Computed values

CCSD(T)//PBE0-D3(BJ) gives the gas-phase reaction [BH2Br]2 → 2 BH2Br (remark: not checked against measurements) a 298 K dissociation enthalpy of 88.7 kJ/mol. ωB97M(2)//PBE0-D3(BJ) predicts that the gas-phase reaction [InMe2(NEtMe)]2 → 2 InMe2(NEtMe) (remark: not checked against measurements) has a 298 K dissociation enthalpy of 210.9 kJ/mol. PBE0-D3(BJ) predicts that the gas-phase reaction [MoI5]2 → 2 MoI5 (remark: not checked against measurements; a ground state's spin is unsure) has a 298 K dissociation enthalpy of 67.9 kJ/mol and a ΔrS(298 K, 1 bar) of 199 J/(mol K). PBE0-D3(BJ) predicts that the gas-phase reaction [Ag(iPr-amd)]2 → 2 Ag(iPr-amd) (iPr-amd: N,N'-diisopropylacetamidinato) (remark: not checked against measurements) has a 298 K dissociation enthalpy of 306.1 kJ/mol and a ΔrS(298 K, 1 bar) of 241 J/(mol K). PBE0-D3(BJ) gives the gas-phase reaction [MoF5]2 → 2 MoF5 (remark: not checked against measurements; a ground state's spin is unsure) a 298 K dissociation enthalpy of 100.1 kJ/mol and a ΔrS(298 K, 1 bar) of 208 J/(mol K). ωB97M(2)//PBE0-D3(BJ) gives the gas-phase reaction [BaEt2]2 → 2 BaEt2 (remark: not checked against measurements) a 298 K dissociation enthalpy of 218.4 kJ/mol. PBE0-D3(BJ) predicts that the gas-phase reaction [Cu(iPr-fmd)]2 → 2 Cu(iPr-fmd) (iPr-fmd: N,N'-diisopropylformamidinato) (remark: not checked against measurements; the functionals disagree widely) has a 298 K dissociation enthalpy of 458.4 kJ/mol and a ΔrS(298 K, 1 bar) of 224 J/(mol K). ωB97M(2)//PBE0-D3(BJ) predicts that the gas-phase reaction [Zn(CF3)2]2 → 2 Zn(CF3)2 (remark: not checked against measurements; the dimer is a loose pair) has a 298 K dissociation enthalpy of 49.0 kJ/mol. ωB97M-V//PBE0-D3(BJ) gives the gas-phase reaction [Hf(NCO)4]2 → 2 Hf(NCO)4 (remark: not checked against measurements) a 298 K dissociation enthalpy of 100.0 kJ/mol, a free energy change ΔG for the reaction at 298 K, 1 bar of 49 kJ/mol, a free energy change ΔG for the reaction at 500 K, 1 bar of 12 kJ/mol and a free energy change ΔG for the reaction at 700 K, 1 bar of -24 kJ/mol. ωB97M(2)//PBE0-D3(BJ) predicts that the gas-phase reaction [Al(vinyl)Cl2]2 → 2 Al(vinyl)Cl2 (remark: not checked against measurements) has a 298 K dissociation enthalpy of 118.0 kJ/mol. r2SCAN-D4//PBE0-D3(BJ) gives the gas-phase reaction [Cd(OH)2]2 → 2 Cd(OH)2 (remark: not checked against measurements; a structure keeps a stray imaginary mode) a 298 K dissociation enthalpy of 134.6 kJ/mol. PBE0-D3(BJ) predicts that the gas-phase reaction [Cu(OEt)]2 → 2 Cu(OEt) (remark: not checked against measurements) has a 298 K dissociation enthalpy of 218.3 kJ/mol and a ΔrS(298 K, 1 bar) of 191 J/(mol K).